First-principles data

the reaction cyclo[CH(SiH3)CHCHCHCH]* → cyclo[CH(SiH2)CHCHCHCH]* + H* on Si/Ti-terminated C54-TiSi2(131) (axes a < b < c) was studied in optB88-vdW//rev-vdW-DF2 (remark: the same calculation in rev-vdW-DF2 missed its lab check), where its Ea from the adsorbed reactant equals 0.08 eV and its Ea,app (from the gas-phase reactant) equals -2.11 eV. In on the C site in 4H-SiC (at the 2b Wyckoff position with 4 Si nearest neighbours, average distance 1.88 Å) was studied in r²SCAN with HSE06 band edges (remark: the host's gap may be too narrow; this method missed its lab check), where its (2+/1+) level relative to the valence band maximum equals 1.16 eV, its (2+/1+) level's depth below the conduction band minimum equals 1.98 eV, its (1+/0) level relative to the valence band maximum equals 1.78 eV, its (1+/0) level's depth below the conduction band minimum equals 1.36 eV, its (0/1-) level relative to the valence band maximum equals 2.22 eV and its (0/1-) level's depth below the conduction band minimum equals 0.92 eV. Within HSE06 on r²SCAN geometries, a Zn atom (bonded to 4 O; to 5 O without the defect; 2.26 Å from the defect) at an O vacancy (charge +2; the missing O was bonded to 2 In and 2 Zn; nearest metals Zn at 2.3 Å, Zn at 3.1 Å, In at 3.1 Å and In at 3.2 Å) in amorphous InGaZnO4 of low density (5.24 g/cm³) (remark: such values missed their lab check; a learned potential made the glass) is found to have a ⁶⁷Zn quadrupole coupling C_Q (eQV_zz/h) of 29.6 MHz. 3C-SiC (space group F-43m) doped with 1.5×10²¹ cm⁻³ Sn occupying 3.12% of the Si sites (periodically repeated neutral dopants, lattice constants fixed at the undoped r2SCAN values, no SOC) was studied in HSE06 on r²SCAN geometries (remark: this method missed its lab check), where its computed doping-induced band gap change between the host-like band edges equals -0.005 eV. gaseous Nb(SH)2⁺ (triplet, cation of: bis(sulfanyl)niobium) was studied in ωB97M-V//ωB97X-D3(BJ) (remark: the singlet is spin-contaminated, so the true gap is probably about twice this), where its electronic energy of the singlet state with respect to the triplet state equals 0.23 eV. Within HSE06-D3(BJ)//r²SCAN+rVV10, the etch step (*Si)2(*SiH)Si(NH2) + HCl(g) → (*Si)2(*SiH)SiCl + NH3(g) (HCl replacing NH2) on (2×1)-reconstructed Si(100) surface with one NH2/H pair on every dimer and all NH2 on the same side of the row (periodic slab with a lateral area of 1.18 nm²) (remark: its k-points omit Γ, so the gap may be too wide) is found to have a computed Eg of the thin slab before reaction, surface states included of 1.96 eV, an energy of the highest occupied state of the initial slab, referenced to vacuum of -4.84 eV, a lowest unoccupied orbital energy of the initial slab on the absolute vacuum scale of -2.87 eV, a computed electronic gap of the thin product slab (surface states included, no gas-phase products present) of 2.00 eV, an E_HOMO − E_vac of the slab (after the step, any gaseous product desorbed) of -5.12 eV and a lowest unoccupied eigenvalue of the reacted slab, referenced to the vacuum level, with no gas-phase products present of -3.12 eV. An ordered monolayer of the phosphonic acid C12H24F3O3P (R-PO(OH)2 → RPO3H* + ½ H2, R = 12,12,12-trifluorododecyl) on bare W(110) (3.54 molecules per nm², 1 per cell) was studied in r²SCAN+rVV10 on rev-vdW-DF2 geometries (remark: this kind of calculation missed its lab check; such changes were mostly too negative), where its change in work function after coating (Δφ) equals -1.51 eV. Within scalar-relativistic r²SCAN, an isolated pair of neutral In and Ta atoms (lowest electronic state found, spin-unrestricted) is found to have a number of excess majority-spin electrons at a distance of 1 Å of 4, a number of excess majority-spin electrons at a distance of 1.1 Å of 4, a number of excess majority-spin electrons at a distance of 1.2 Å of 4, a number of excess majority-spin electrons at a distance of 1.3 Å of 4, a number of excess majority-spin electrons at a distance of 1.4 Å of 4 and a number of excess majority-spin electrons at a distance of 1.5 Å of 4.